Q: What does DFT-r2SCAN give for bismuth aluminum iridium oxide (BiAlIrO6) [No. 163]?
A: The average Bader volume per Bi atom is 17.2 Å^3, the average Bader volume per Al atom is 3.2 Å^3, the average Bader volume per Ir atom is 10.7 Å^3 and the average Bader volume per O atom is 13.0 Å^3.

Task: estimate the DFT-r2SCAN result for barium calcium tin oxide (BaCaSn2O6) [No. 26].
Answer: average Bader volume per Ba atom 21.1 Å^3, average Bader volume per Ca atom 12.3 Å^3, average Bader volume per Sn atom 9.7 Å^3 and average Bader volume per O atom 13.5 Å^3

Task: estimate the DFT-r2SCAN result for AlGaPd2Co2Mn2 [No. 115].
Answer: average Bader volume per Mn atom 10.7 Å^3, average Bader volume per Co atom 13.8 Å^3, average Bader volume per Pd atom 18.9 Å^3, average Bader volume per Ga atom 12.4 Å^3 and average Bader volume per Al atom 6.6 Å^3

Q: What does DFT-r2SCAN give for intermetallic YPt5 [No. 65]?
A: The average Bader volume per Y atom is 11.9 Å^3 and the average Bader volume per Pt atom is 17.6 Å^3.

Q: What does DFT-r2SCAN give for ZrO(SO4) (zirconium oxysulfate) [No. 62]?
A: The average Bader volume per Zr atom is 10.5 Å^3, the average Bader volume per S atom is 3.4 Å^3 and the average Bader volume per O atom is 17.2 Å^3.

Q: What does DFT-r2SCAN give for Ce3Cr2N6 [I4/mmm]?
A: The average Bader volume per Ce atom is 16.3 Å^3, the average Bader volume per Cr atom is 8.3 Å^3 and the average Bader volume per N atom is 12.1 Å^3.

Task: estimate the DFT-r2SCAN result for ordered Mg0.125Zn0.875Se [No. 216].
Answer: average Bader volume per Mg atom 6.5 Å^3, average Bader volume per Zn atom 14.8 Å^3 and average Bader volume per Se atom 32.6 Å^3

Task: estimate the DFT-r2SCAN result for intermetallic V5CrAl2 [No. 139].
Answer: average Bader volume per V atom 12.8 Å^3, average Bader volume per Cr atom 14.2 Å^3 and average Bader volume per Al atom 15.4 Å^3

Task: estimate the DFT-r2SCAN result for ZnSbF5 [Cc].
Answer: average Bader volume per Zn atom 9.7 Å^3, average Bader volume per Sb atom 19.1 Å^3 and average Bader volume per F atom 15.0 Å^3

Task: estimate the DFT-r2SCAN result for BPSe4 [I-4].
Answer: average Bader volume per B atom 6.9 Å^3, average Bader volume per P atom 15.4 Å^3 and average Bader volume per Se atom 29.2 Å^3

Task: estimate the DFT-r2SCAN result for YbKP2O7 [No. 14].
Answer: average Bader volume per K atom 21.4 Å^3, average Bader volume per Yb atom 12.3 Å^3, average Bader volume per P atom 2.8 Å^3 and average Bader volume per O atom 17.4 Å^3

Task: estimate the DFT-r2SCAN result for intermetallic Cu2Ag5Zn4 [No. 12].
Answer: average Bader volume per Cu atom 12.8 Å^3, average Bader volume per Ag atom 17.1 Å^3 and average Bader volume per Zn atom 13.5 Å^3